With rev-vdW-DF2//r2SCAN+rVV10, we obtain for a neutral Sc atom on Al's site in H-covered AlN(0001)-2×2 with N adatoms (1.00 nm² cell) (remark: r2SCAN+rVV10 missed its lab check) a segregation energy from the fifth atomic layer to the top atomic layer (a covered site) (negative if favourable) of 0.32 eV, a segregation energy from the fifth atomic layer to the top atomic layer (a site that bears an adatom) (negative if favourable) of -1.01 eV and an energy of segregation to atomic layer 3 from atomic layer 5 (negative values favor segregation) of -0.90 eV. Calculations on a neutral Al atom on Ga's site in H-covered GaN(0001) (H on three top atoms in four, 1.05 nm² cell) with ωB97M-V//r2SCAN+rVV10 (remark: r2SCAN+rVV10 missed its lab check) yield a segregation energy from the fifth atomic layer to the top atomic layer (a covered site) (negative if favourable) of 0.59 eV, a segregation energy from the fifth atomic layer to the top atomic layer (a threefold site) (negative if favourable) of 0.31 eV and an energy of segregation to atomic layer 3 from atomic layer 5 (negative values favor segregation) of 0.00 eV. With RPBE//r2SCAN+rVV10, we obtain for a neutral C atom on N's site in H-covered GaN(000-1) surface (H on three top atoms in four, 1.05 nm² cell) (remark: r2SCAN+rVV10 missed its lab check; the polar slab has an unscreened field) a segregation energy from the fifth atomic layer to the top atomic layer (a covered site) (negative if favourable) of -0.28 eV, a segregation energy from the fifth atomic layer to the top atomic layer (a threefold site) (negative if favourable) of -0.42 eV and an energy of segregation to atomic layer 3 from atomic layer 5 (negative values favor segregation) of -0.15 eV. With HSE06-D3(BJ)//r2SCAN+rVV10, we obtain for a neutral Ge atom on Ga's site in H-covered GaN(0001) surface (H on three top atoms in four, 1.05 nm² cell) (remark: r2SCAN+rVV10 missed its lab check; the polar slab has an unscreened field; the reference has a trapped carrier, so it depends on that one's depth) a segregation energy from the fifth atomic layer to the top atomic layer (a covered site) (negative if favourable) of -1.01 eV, a segregation energy from the fifth atomic layer to the top atomic layer (a threefold site) (negative if favourable) of -1.09 eV and an energy of segregation to atomic layer 3 from atomic layer 5 (negative values favor segregation) of -0.49 eV.